Calculated properties

r2SCAN+D4 gives AgBiI4 [P2/m] a mean electron effective mass of 0.41 electron masses.
DFT (PBEsol) gives SrMgIn₈ [P4/m, No. 83] a density of 6.62 g/cm³ and a states at Fermi level of 0.47 per eV per atom.
HSE06 hybrid DFT gives BaPbHf₂O₆ [Imm2, No. 44] a calculated least direct gap of 5.12 eV, a density of 9.15 g/cm³ and an energy above competing phases of 21 meV/atom.
the free ion's multiplets gives Cs2LiCeCl6 [Fm-3m] a free f ion's effective moment at 300 K of 2.6 μB.